Calculated properties

Task: estimate the r2SCAN result for Ca15Ge9O32 (space group P1).
Answer: heat of formation -2.70 eV/atom

Q: What does r2SCAN give for Hg3S16W8 (space group P-3m1)?
A: The heat of formation is -0.79 eV/atom.

Q: What does r2SCAN give for O6Si2Zr (space group P-31m)?
A: The heat of formation is -3.16 eV/atom.

Q: What does r2SCAN give for N48RuW7Zr24 (space group Cm)?
A: The heat of formation is -1.33 eV/atom.